At the hybrid DFT (HSE06) level, a neutral tin monovacancy (site 3 of 3) in Ba2AgZn3Sn4 [No. 115] (30-atom supercell, referenced to the pure elements) (remark: doubtful: it includes the strain energy of another functional's geometry) shows a formation energy of 1.75 eV.
According to hybrid DFT (HSE06), arsenic replacing bismuth in Ca5Bi3 [No. 193] (substitution level 1/12) has a N(E) within ~0.4 eV of E_F of 0.227 states/eV per atom.
According to DFT-PBEsol, the (010) surface of KAuSe [No. 63] (12.2 Å thin film) has a CBM depth below vacuum of 2.53 eV.
At the DFT (r2SCAN) level, neutral antisite cobalt on the nickel sublattice in NiCo2Te4 [No. 141] (28-atom supercell, referenced to the pure elements) shows a formation energy of 0.87 eV.
According to DFT (r2SCAN), tellurium replacing copper in chalcopyrite-type CuPN2 (substitution level 1/8) has a calculated width of the largest electronic gap close to E_F of 0.401 eV and a calculated occupied-unoccupied gap of 0.401 eV.
According to DFT-PBEsol, CaIr2In2 [No. 69] has a power reflection coefficient at 589 nm of 56.38 %, an optical constant n at 589 nm of 2.575, an extinction coefficient at 589 nm of 3.291, an optical constant n at 193 nm of 1.396 and an extinction coefficient at 193 nm of 1.891.
At the DFT (r2SCAN) level, aluminum replacing silicon in Hg2SiTe4 [No. 82] (substitution level 1/5) shows a lattice parameter a of 6.140 Å, a c of 12.28 Å, a ⟨d_NN⟩ (dopant site, 4-fold coordination) of 2.628 Å and a relative change in volume per atom of 0.061 %.
At the hybrid DFT (HSE06) level, a slab model of the (100) surface of Sc2PdSi2 (ca. 13 Å thick, in the ordered crystal's own setting) shows a N(E) within ~0.2 eV of E_F of 0.466 states/eV per atom.
At the BEEF-vdW level, Ag2Cu2O3 [No. 70] shows a N(E) within ~0.4 eV of E_F of 0.382 states/eV per atom, a spin polarization near the Fermi level of 15.41 % and a maximum atom-resolved spin moment of 0.239 Bohr magnetons.
According to hybrid DFT (HSE06), a neutral hafnium monovacancy (next to 3 C and 3 N) in Hf2TaC2N [No. 156] (supercell of 54 atoms) has a N(E) within ~0.4 eV of E_F of 0.178 states/eV per atom.
At the PET-OMat-S (machine-learned potential) level, Mg3Y2Au4 [No. 164] shows a mean atomic volume of 21.2 Å³ per atom.
According to HISS, lanthanum replacing yttrium in Mg3Y3CuSi2 [No. 189] (substitution level 1/9) has a N(E) within ~0.4 eV of E_F of 0.248 states/eV per atom.